Computed values

| Compound | Symmetry | Functional | Formation energy [eV/atom] | experiment |
|---|---|---|---|---|
| La2FeCrO6 (lanthanum iron chromium oxide) | P21/c, #14 | r2SCAN+U | -3.02 | - |
| Mn3Fe3Ga2 | Pmmm | DFT (r2SCAN) | -0.11 | - |
| Th5BS4 | I4/m | DFT (r2SCAN) | -1.74 | - |
| Hf2AsTe2 | R-3m | DFT (PBEsol) | -0.93 | - |
| monoclinic indium niobate | - | DFT (r2SCAN) | -2.51 | - |
| titanite-type CaAlTaO5 | - | r2SCAN+rVV10 | -3.36 | - |
| Ti3AuN | Pm-3m | DFT (r2SCAN) | -1.14 | - |
| InGaSeS2 | Cc, #9 | hybrid DFT (HSE06) | -0.70 | - |
| HfTa2C3 (hafnium tantalum carbide) | P-3m1, #164 | DFT (r2SCAN) | -0.85 | - |
| Ca5CrN5 (calcium chromium nitride) | C2/m, #12 | r2SCAN+rVV10 | -1.12 | - |
| NaBiPd2F8 (sodium bismuth palladium fluoride) | I422, #97 | optB86b-vdW | -1.95 | - |
| NiRu3Ga4 intermetallic | Pmmm, #47 | r2SCAN+rVV10 | -0.40 | - |
| Be2Si2As3P | C2, #5 | DFT (r2SCAN) | -0.33 | - |
| monoclinic indium germanate | - | DFT (r2SCAN) | -1.82 | - |
| SmSF | P4/nmm, #129 | r2SCAN+rVV10 | -3.43 | - |
| Ti2V3C4 (titanium vanadium carbide) | C2/m, #12 | DFT (r2SCAN) | -0.78 | - |
| BaYAgTe3 (barium yttrium silver telluride) | Cmcm, #63 | r2SCAN+rVV10 | -1.49 | - |
| Zr5Al3C (zirconium aluminum carbide) | P63/mcm, #193 | DFT (r2SCAN) | -0.57 | - |
| alpha-Hg | R-3m | vdW-DF-cx | 0.01 | - |
| CuAlGeSe4 | I-4, #82 | DFT (r2SCAN) | -0.57 | - |
| LiAlO2 | P41212 | DFT (r2SCAN) | -2.96 | formation enthalpy -1188.7 kJ/mol (γ, 298.15 K, solution calorimetry) |
| η-carbide-type Zr3Zn3O | - | DFT (r2SCAN) | -1.07 | - |
| titanium(III) oxyfluoride (TiOF) | Pmn21, #31 | rev-vdW-DF2 | -3.18 | - |
| SrTa2N4 (strontium tantalum nitride) | Cmcm, #63 | DFT (r2SCAN) | -1.31 | - |
| Ag3Hg2In3Te8 (silver mercury indium telluride) | P-4, #81 | DFT (r2SCAN) | -0.33 | - |
| LiV4O10 | Pm | r2SCAN+U | -2.35 | - |
| Nb6GaC4 (niobium gallium carbide) | Cmcm, #63 | DFT (r2SCAN) | -0.64 | - |
| Na2CuAs (sodium copper arsenide) | Cmcm, #63 | DFT (r2SCAN) | -0.47 | - |
| BaCoTeO6 | P312, #149 | DFT (r2SCAN) | -1.71 | - |
| BaPdPtSb2 (barium palladium platinum antimonide) | I4/mmm, #139 | DFT (r2SCAN) | -0.88 | - |
| fcc cobalt | - | r2SCAN+rVV10 | 0.00 | formation enthalpy 0.11 kcal/mol (β, fcc, 298 K, relative to hexagonal α-Co) |
| Ba2ZnAs2 (barium zinc arsenide) | Ibam, #72 | hybrid DFT (HSE06) | -1.10 | - |